Relaxed structures from a DFT study of the aqueous cleavage of the Si-H bond of SiH2(GeH3)-H (a cluster model of SiGe) by HF2⁻ with NH4⁺; 3 further explicit waters, its parts already together

They can include metastable forms and fragments. Learned potentials proposed many of the starting structures.

The reactants' complex (2 F, 1 Ge, 17 H, 1 N, 3 O and 1 Si atoms, singlet), relaxed in B3LYP-D4 in a continuum of water:
25
pbc="F F F"
Ge 1.487 0.9 -2.297
Si 0.205 2.156 -0.72
H -1.158 2.419 -1.25
F -1.005 -0.904 2.537
F 1.02 0.065 3.07
N -0.018 -1.971 0.193
O -2.08 -0.822 -1.391
O -2.864 0.261 1.012
O 2.498 -0.809 0.922
H 1.537 1.632 -3.655
H 2.937 0.732 -1.794
H 0.892 -0.502 -2.526
H 0.084 1.424 0.563
H 0.868 3.461 -0.462
H 0.075 -0.366 2.842
H -0.609 -1.551 -0.555
H 0.937 -1.558 0.206
H -0.459 -1.749 1.111
H 0.043 -2.985 0.062
H -2.416 -0.339 -0.596
H -1.967 -0.147 -2.077
H -2.769 1.224 1.072
H -2.174 -0.104 1.618
H 2.071 -0.394 1.703
H 2.868 -0.073 0.411

The products' complex (2 F, 1 Ge, 17 H, 1 N, 3 O and 1 Si atoms, singlet), relaxed in B3LYP-D4 in a continuum of water:
25
pbc="F F F"
Ge 0.57 -2.16 -0.436
Si -0.821 -1.607 1.44
H 0.056 1.079 -2.972
F 0.589 -1.508 2.551
F -2.264 -1.709 0.35
N -0.826 2.115 -0.158
O 2.57 0.229 2.082
O -2.528 0.27 -1.433
O 1.86 1.357 -0.305
H 0.363 -1.181 -1.618
H 0.224 -3.564 -0.997
H 2.089 -2.171 -0.136
H -1.402 -2.682 2.284
H -1.152 -0.189 1.732
H -2.105 -0.022 -2.255
H 0.179 1.809 -0.221
H -1.106 2.155 0.828
H -1.448 1.438 -0.664
H -0.926 3.048 -0.571
H 0.027 1.726 -3.373
H 1.848 -0.402 2.309
H 2.575 0.877 2.802
H -2.468 -0.505 -0.827
H 1.962 0.655 -0.966
H 2.132 0.942 0.553

An intermediate (2 F, 1 Ge, 17 H, 1 N, 3 O and 1 Si atoms, singlet), relaxed in B3LYP-D4 in a continuum of water:
25
pbc="F F F"
Ge 2.854 1.057 0.987
Si 0.828 -0.11 1.975
H 1.222 -1.374 1.298
F -0.667 -0.974 2.63
F -3.363 0.167 -0.108
N -1.364 1.748 -1.146
O -0.505 -2.379 -1.249
O 0.716 -0.002 -1.978
O -2.235 -1.747 0.683
H 4.286 0.548 1.381
H 3.008 2.608 1.184
H 2.947 0.96 -0.588
H 1.271 0.147 3.37
H -0.072 0.86 1.3
H -2.845 -0.726 0.268
H -1.001 2.357 -0.405
H -1.704 2.329 -1.92
H -0.596 1.125 -1.483
H -2.148 1.171 -0.764
H 0.169 -2.999 -0.931
H -0.008 -1.564 -1.496
H 0.93 0.038 -2.923
H 1.539 0.256 -1.519
H -1.585 -2.016 -0.03
H -1.676 -1.481 1.463
